AlBrCl3 adsorbate on γ-phase TiAl(110) with Al termination by rev-vdW-DF2 → shortest bond from adsorbate Al to surface Ti 2.79 Å, shortest bond from adsorbate Al to surface Al 2.90 Å, shortest bond from adsorbate Br to surface Al 2.52 Å, shortest bond from adsorbate Cl to surface Al 2.34 Å, Al-Br bond length within the adsorbate 2.63 Å, longest Al-Cl bond length within the adsorbate 2.45 Å
Al(N(CH3)2)Br2(ads) on Al3Ti(110) with outermost Al layer by rev-vdW-DF2 → shortest bond from adsorbate Al to surface Ti 2.76 Å, shortest bond from adsorbate Al to surface Al 2.81 Å, shortest bond from adsorbate Br to surface Al 2.54 Å, shortest bond from adsorbate N to surface Al 2.01 Å, longest Al-Br bond length within the adsorbate 2.59 Å, Al-N bond length within the adsorbate 2.00 Å
AlCl3/C54-TiSi2(001), clean surface, coverage 0.64 per nm², intact by r²SCAN+rVV10 (remark: the thin slab distorts; the surface is metastable, as it has a lower form; at best metastable, as a reacted form is lower in r2SCAN+rVV10; a bond of the surface opens) → shortest bond from adsorbate Al to surface Ti 2.88 Å, shortest bond from adsorbate Al to surface Si 2.56 Å, shortest bond from adsorbate Cl to surface Ti 2.47 Å, largest change in Al-Cl bond length on adsorption 0.265 Å